DFT results

Calculations on Sn2PtEuSi (#107) with PBEsol yield a bulk modulus B_0 of 85 GPa.

With PBEsol, we obtain for CaMn2As2 (P-3m1) (+3% biaxial strain in the (0001) plane) (remark: not the ground state; without LO-TO splitting) a highest-frequency Γ mode without LO–TO splitting of 284 cm^-1.

With LDA, we obtain for Ir2BaBP (#107) a ΔE_f of -0.70 eV/atom.

With rSCAN, we obtain for AlP (#136) (+1.5% biaxial strain in the (100) plane) a total energy per atom referenced to zero strain of 4.156 meV per atom and a mean in-plane stress (negative in compression) of 2.135 GPa.

With PBEsol, we obtain for PbZr3Sr4O12 (#2) an isotropic aggregate V_S of 3.584 km s⁻¹ and a Debye temperature from elastic constants of 494.5 K.

Calculations on Ag2SeI4 (#87) (on the lattice of Ag2TeI4) with optB88-vdW yield a calculated direct band gap of 1.228 eV.

With LDA, we obtain for RhHfLiSi (#216) a single-crystal elastic constant C44 of 113.6 GPa, a Hill-averaged Poisson ratio of 0.295, a longitudinal sound speed in the polycrystalline material of 5.455 km s⁻¹, an isotropic aggregate V_S of 2.944 km s⁻¹ and a Debye temperature from elastic constants of 407.0 K.

Calculations on NbO (#221) (+0.5% uniaxial strain along [111]) with PET-MAD-S 1.6 (machine-learned potential) yield a total energy per atom referenced to zero strain of 0.242 meV per atom and an axial stress under uniaxial loading (tensile positive) of 1.161 GPa.

With HSE06, we obtain for Cd2Zn3Te5 (I-4m2) a ΔE_f of -0.60 eV/atom.

With PBEsol, we obtain for LaMg3 (#139) an ab-plane electron-phonon resistivity at room temperature of 53.25 μΩ cm, a c-axis electron-phonon resistivity at room temperature of 51.02 μΩ cm, an electron-phonon coupling constant λ of 0.352 and an electronic mean free path at room temperature of 5.452 nm.

With HSEsol, we obtain for TaSrO3 (#74) an electronic density of states near the Fermi level (within about 0.4 eV) of 0.192 states/eV per atom.

Calculations on Hf4CO3 (#123) (on the lattice of Hf4CN3) with LAK yield a calculated bandgap energy of 0.00 eV.

Calculations on AlZnCuAu (#216) with HSE06 yield an electronic density of states near the Fermi level (within about 0.2 eV) of 0.156 states/eV per atom, a mean Fermi speed of 16.76 10⁵ m/s, a G_H of 30.68 GPa, a modulus of elasticity (Hill average) of 85.10 GPa, a single-crystal elastic constant C11 of 132.9 GPa and a single-crystal elastic constant C12 of 121.6 GPa.

Calculations on BiLaO2Se (#107) with MACE-MPA-0+D3(BJ) (machine-learned potential) yield a volume per atom of 19.4 Å^3/atom.

With HSE06, we obtain for Si6GeCSn4 (#5) a ΔE_f of 0.31 eV/atom.

With PBEsol on HSE06 bands + SOC, we obtain for CaPbS2 (#166) an orientation-averaged electron mobility at room temperature of 91.58 cm²/Vs, a mobility of electrons within the basal plane at room temperature of 105.3 cm²/Vs, an electron mobility parallel to c at room temperature of 64.10 cm²/Vs, a Tr(μ_h)/3 at room temperature of 84.39 cm²/Vs, a μ_h in the basal plane at room temperature of 77.80 cm²/Vs and a hole mobility along the c axis at room temperature of 97.57 cm²/Vs.

Calculations on Mg2HgZnS4 (P3m1) with PET-OMat-S (machine-learned potential) yield a G_H of 20.26 GPa, a modulus of elasticity (Hill average) of 54.25 GPa, a single-crystal elastic constant C11 of 83.19 GPa, a single-crystal elastic constant C12 of 44.14 GPa, a single-crystal elastic constant C13 of 38.65 GPa and a single-crystal elastic constant C33 of 96.24 GPa.

Calculations on Ti2ZrN3 (#187) with r2SCAN yield a ΔE_f of -1.79 eV/atom.

With PET-MAD-S 1.6+D3(BJ) (machine-learned potential), we obtain for RhAlF6 (#148) a ΔE_f of -2.81 eV/atom.

Calculations on rock-salt ZrN (Fm-3m) with optPBE-vdW yield an electronic density of states near the Fermi level (within about 0.2 eV) of 0.344 states/eV per atom and a mean Fermi speed of 9.918 10⁵ m/s.

Calculations on CuNbGe (I4/mmm) with PET-OMat-S (machine-learned potential) yield a single-crystal elastic constant C44 of 64.23 GPa, a Hill-averaged Poisson ratio of 0.288, a longitudinal sound speed in the polycrystalline material of 5.507 km s⁻¹, an isotropic aggregate V_S of 3.003 km s⁻¹ and a Debye temperature from elastic constants of 403.4 K.

With r2SCAN, we obtain for Pb3Zn2Te5 (#119) a conduction-band effective mass of 1.17 m_e.

Calculations on ordered Sc0.5In0.25Ga0.25N (#160) with DD-r2SCANH yield a calculated bandgap energy of 2.11 eV.

With PBEsol, we obtain for KPS2 (#164) a calculated bandgap energy of 0.35 eV.